Formula  Space group  System  Functional  Result
Hf$_{3}$Se$_{4}$  P$\bar{1}$  -  r²SCAN  DOS near E$_{F}$ (about ±0.4 eV) 0.450 states/eV per atom
La3IrPt  C2/m  Cu substituting for Pt, 1 in 6  GGA-PBEsol  ΔE$_{sub}$ 2.2 eV
FeCo2Ga  Fm-3m  Sb substituting for Fe, 1 in 8  GGA-PBEsol  unit-cell edge length a 5.684 Å; average distance from the impurity site to the 8 nearest atoms 2.504 Å; relative change in volume per atom 2.561 %
L12 Pt$_{3}$In  Pm$\bar{3}$m  Cd replacing Pt, 1 out of 24  r²SCAN  ΔE$_{sub}$ -0.2 eV